First-principles data

1. orthorhombic Ta2WMoS8 (Pmm2): PBE+D3(BJ) DOS within ~0.4 eV of EF 0.411 states/eV per atom
2. Cu6SbAsSe8 (Amm2): r2SCAN+D4 DOS within ~0.4 eV of EF 0.336 states/eV per atom
3. trigonal In3Al3N5P (P3m1), +1.6% biaxial strain in the (0001) plane: DFT-LDA DOS within ~0.4 eV of EF 0.093 states/eV per atom
4. pyrite-type RhS2: DFT (PBEsol) DOS within ~0.4 eV of EF 0.705 states/eV per atom
5. trigonal In8WSSe6 (P3m1): DFT-LDA DOS within ~0.4 eV of EF 0.272 states/eV per atom
6. orthorhombic Nb8C3N5 (Pmmm): DFT (PBE) DOS within ~0.4 eV of EF 0.421 states/eV per atom
7. trigonal W3Mo5N8 (P-3m1): WC DOS within ~0.4 eV of EF 0.389 states/eV per atom
8. tetragonal LuCr4Al8 (I4/mmm), at 4 GPa: TPSS DOS within ~0.4 eV of EF 0.728 states/eV per atom
9. tetragonal ScCd2 (I41/amd): revPBE DOS within ~0.4 eV of EF 0.841 states/eV per atom
10. monoclinic Pt2Ni6GeSi7 (Pm), -3% biaxial strain in the (001) plane, other dimensions held: r2SCAN meta-GGA DOS within ~0.4 eV of EF 0.277 states/eV per atom, strain energy 33.72 meV atom⁻¹, mean in-plane stress σ∥ (positive = tensile) -15.02 GPa
11. monoclinic HfZrTaN3 (P21/m): revTPSS DOS within ~0.4 eV of EF 0.343 states/eV per atom
12. HfZr2GeSe8 (Pmm2): RPBE DOS within ~0.4 eV of EF 0.196 states/eV per atom
13. Hf2W2AlC3 (P-3m1), -1.5% biaxial strain in the (0001) plane: DFT (PBE) DOS within ~0.4 eV of EF 0.351 states/eV per atom, strain energy 8.527 meV atom⁻¹, mean in-plane stress σ∥ (positive = tensile) -6.950 GPa
14. HfWO4 (Pmn21), +2.4% biaxial strain in the (001) plane, other dimensions held: WC DOS within ~0.4 eV of EF 0.394 states/eV per atom, strain energy 22.25 meV atom⁻¹, mean in-plane stress σ∥ (positive = tensile) 11.85 GPa
15. monoclinic MoSeO4 (P2/m), at 7.5 GPa: DFT (PBE) DOS within ~0.4 eV of EF 0.365 states/eV per atom, maximum site-projected spin moment 0.782 μB
16. monoclinic Ta2Mo2S5Se3 (Pm): rSCAN (remark: doubtful) DOS within ~0.4 eV of EF 0.435 states/eV per atom